Computed values

[hybrid DFT (HSE06)] rhombohedral Al2Ga3In2P7 (No. 160), thallium replacing indium (Tl_In) (site 1 of 2), doped with 16.7% thallium: lattice parameter a = 3.955 Å, c-axis lattice parameter = 68.03 Å, average distance from the dopant site to its 4 nearest neighbors = 2.537 Å, per-atom volume change ΔV/V_0 = 0.240 %
[hybrid DFT (HSE06)] tetragonal BaBiLi (No. 129): lattice parameter a = 5.027 Å, c-axis lattice parameter = 7.712 Å, density = 6.020 g/cc, average nearest-neighbor distance = 3.156 Å, average distance d_avg from Bi to the 4 nearest atoms = 2.994 Å
[mBEEF] IrMgSc2, (110) slab, roughly 9 angstroms thick, using the ordered phase's crystallographic axes, outermost iridium atoms replaced by rhodium: average DOS within approximately ±0.2 eV of the Fermi level = 0.839 states/eV per atom
[hybrid DFT (HSE06)] cubic AuMg2Rh (No. 225), neutral gold monovacancy (V_Au), 32-atom supercell, referenced to the pure elements (remark: doubtful: it includes the strain energy of another functional's geometry): defect formation energy = 1.4 eV
[HSE12s+SOC] tetragonal CaGe2PdPt (No. 119), (100) surface plane, t_film = 4.3 Å (remark: doubtful: it includes the strain energy of another functional's geometry): γ_surf = 0.9 J m⁻²
[r2SCAN+D3(BJ)-ATM] monoclinic As2Ta (No. 12), neutral antisite tantalum on the arsenic sublattice (Ta_As) (5-fold site), arsenic-rich, 36 atoms/cell: defect formation energy = 5.0 eV
[DFT (PBEsol)] CsLaSnF6 (P321): mean atomic volume = 17 Å3/atom
[DFT (r2SCAN)] CaH2ZnSiO5 (Cc), N substituting for O (site 5 of 5), 1 in 20: lattice parameter a = 5.149 Å, b-axis length = 15.94 Å, c-axis lattice parameter = 5.406 Å, average distance from the dopant site to its 2 nearest neighbors = 1.759 Å, per-atom volume change ΔV/V_0 = 1.044 %
[hybrid DFT (HSE06)] trigonal IrPt2 (No. 164), (10-10) surface plane, t_film = 7.2 Å (remark: doubtful: it includes the strain energy of another functional's geometry): γ_surf = 2.0 J m⁻²
[DFT (PBEsol)] GaAl3PSb3 (Pm): calculated widest gap in the density of states around E_F = 0.316 eV, calculated energy separation between the highest filled and lowest empty states = 0.316 eV
[vdW-DF-cx] rhombohedral BaGa4Pd2Rh (No. 166), (11-20) surface plane, t_film = 10.6 Å: average DOS within approximately ±0.2 eV of the Fermi level = 0.614 states/eV per atom
[hybrid DFT (HSE06)] tetragonal BaBi2Mn2 (No. 139), (101) surface plane, t_film = 4.3 Å (remark: not the ground state): average DOS within approximately ±0.2 eV of the Fermi level = 0.377 states/eV per atom, electron spin polarization in an energy window around E_F = -75.10 %, largest atomic spin magnetic moment = 4.529 μ_B
[DFT (r2SCAN)] cubic AuMoTi2 (No. 225), (110) surface plane, t_film = 6.7 Å: average nearest-neighbor distance = 2.686 Å, extent of the slab's atomic coordinates along the surface normal = 4.429 Å, minimum nearest-neighbour distance = 2.629 Å
[DFT (PBEsol)] trigonal CoRh (No. 156), silver replacing rhodium (Ag_Rh) (site 5 of 7), doped with 14.3% silver: average DOS within approximately ±0.4 eV of the Fermi level = 1.223 states/eV per atom, electron spin polarization in an energy window around E_F = -17.06 %, total magnetization of the cell = 13.55 μ_B, largest atomic spin magnetic moment = 1.896 μ_B
[HISS] monoclinic Ga3In3STe5 (No. 8), free-standing 2D crystal, N = 2 layers: average electron effective mass = 0.30 m_0
[DFT (r2SCAN)] RbCrSe2 (R3m), (11-20) surface, 7.6 Å film: E_vac − E_CBM = 3.1 eV
[DFT (PBEsol)] monoclinic Cu2SnTe3 (No. 8): average DOS within approximately ±0.4 eV of the Fermi level = 0.242 states/eV per atom
[Stillinger-Weber (force field)] orthorhombic Cd2Se3Zn (No. 36): mean atomic volume = 26 Å3/atom
[PBEsol+DMFT] cubic Co2Ta (No. 227), vanadium replacing tantalum, substituted fraction x = 1/8: largest screened d-shell local moment in the paramagnetic phase = 0.710 μ_B, highest instantaneous on-site magnetic moment of the d electrons = 2.031 μ_B
[DFT (r2SCAN)] trigonal CaPdSn (No. 157), copper replacing palladium (Cu_Pd) (next to 6 Ca and 3 Sn), substituted fraction x = 1/9: substitutional energy = 1.3 eV
[DFT (r2SCAN)] orthorhombic AuSi3V12 (No. 47), manganese replacing vanadium (Mn_V) (site 4 of 5), substituted fraction x = 1/24: substitutional energy = 0.3 eV
[r2SCAN+rVV10] orthorhombic CoFeNi6 (No. 63) (remark: doubtful: it includes the strain energy of another functional's geometry): ΔH_f = -0.1 eV/atom
[DFT (PBEsol)] monoclinic AgGa2Sc2 (No. 12): average DOS within approximately ±0.2 eV of the Fermi level = 0.619 states/eV per atom, modulus of rigidity (Hill average) = 41.08 GPa, isotropic Young's modulus in the Voigt–Reuss–Hill (VRH) scheme = 107.1 GPa, VRH Poisson's ratio = 0.304, longitudinal sound velocity v_l (polycrystalline) = 4.933 km/s, speed of sound (shear waves, polycrystal) = 2.618 km/s
[DFT (r2SCAN)] MgLaAg (P31m): lattice parameter a = 7.922 Å, c-axis lattice parameter = 4.346 Å